Simulation summary

formula & symmetry & functional & remark & bulk modulus [GPa] \\
\hline
As2 P1 Sc4 Se1 & #123 & r2SCAN & - & 95 \\
Ni12 Re1 W2 & #87 & MACE-MPA-0 (machine-learned potential) & - & 237 \\
C5 Hf1 Nb1 Ti3 & #107 & SevenNet-0 (machine-learned potential) & - & 271 \\
Mo6 Nb5 Ti1 & #71 & PBEsol & - & 224 \\
Rb2LiCrBr6 & P-3m1 & PBEsol & - & 12 \\
La3Y2LuO9 & P3m1 & MACE-MPA-0+D3(BJ) (machine-learned potential) & - & 96 \\
Al8 Hf1 Nb4 Zr1 & #123 & SevenNet-0 (machine-learned potential) & - & 124 \\
Nb1 Ni2 Rh1 & #59 & SevenNet-l3i5 (machine-learned potential) & - & 215 \\
Al2 Co1 Ir1 O8 & #71 & PBEsol & doubtful & 230 \\
MgSc3Zn & Cmcm & PBEsol & - & 62 \\
Co4 Ni1 Ru5 & #83 & MACE-MPA-0 (machine-learned potential) & - & 262 \\
Lu2 O1 Y6 & #225 & SevenNet-l3i5 (machine-learned potential) & - & 48 \\